Calculations on holes in LiAlMo2O8 (P-1) with r2SCAN + spin-orbit coupling (remark: The holes are so heavy that they may hop rather than move in bands, which the calculation assumes) yield a thermopower at room temperature for a doping level of 1e+18 cm⁻³ of 798 μV K⁻¹, a thermopower at room temperature for a doping level of 1e+19 cm⁻³ of 599 μV K⁻¹, a thermopower at room temperature for a doping level of 1e+20 cm⁻³ of 401 μV K⁻¹ and a thermopower at room temperature for a doping level of 1e+21 cm⁻³ of 208 μV K⁻¹.
Calculations on n-type conduction in SrGa2(P2O7)2 (P-1, no. 2) with r2SCAN + spin-orbit coupling yield a thermopower at room temperature for a doping level of 1e+18 cm⁻³ of -405 μV K⁻¹, a thermopower at room temperature for a doping level of 1e+19 cm⁻³ of -214 μV K⁻¹ and a thermopower at room temperature for a doping level of 1e+20 cm⁻³ of -69 μV K⁻¹.